When tetragonal MoNbTi2N2 [P4mm] is calculated with RPA@r2SCAN (remark: doubtful: the cells may differ in a second way, such as a distortion that only some of them made, so their differences needn't come from the stated change), the enthalpy of mixing ΔH_mix from the P4/nmm end members TiMoN and TiNbN is 38.50 meV/atom. When tetragonal MoNb3Ti4N4 [I4mm] is calculated with r2SCAN (remark: doubtful: the cell and its end members may not have kept one structure), the enthalpy of mixing ΔH_mix from the P4/nmm end members TiMoN and TiNbN is 66.78 meV/atom.